{"compound": "orthorhombic hafnium oxide", "space_group": "Pca21, #29", "system": "oxygen–hafnium divacancy, charge -3, spin 1/2, on the O site with 3 Hf at a mean 2.10 Å, about C1 symmetry, nucleus: O with 3 Hf at 2.05 to 2.16 Å, 2.11 Å from the atom with the most spin", "method": "r²SCAN on HSE06 geometries", "remark": "the electron may be partly the host's own; in a test radical the isotropic part was over 25% off the all-electron value", "isotropic ¹⁷O HFCC [MHz]": -10.3, "¹⁷O dipolar hyperfine coupling T (A∥ = a_iso + 2T) [MHz]": -1.70}
{"compound": "α-quartz silica", "system": "gold-for-silicon substitution, charge 0, spin 1/2, about C1 symmetry, nucleus: O with 1 Si at 1.65 Å and 1 Au at 1.89 Å, 3.69 Å from the atom with the most spin", "method": "DD-PBE0 on HSE06 geometries", "isotropic ¹⁷O HFCC [MHz]": -13.3, "¹⁷O dipolar hyperfine coupling T (A∥ = a_iso + 2T) [MHz]": -57.6, "atomic spin population (Voronoi partitioning) [electrons]": 0.313}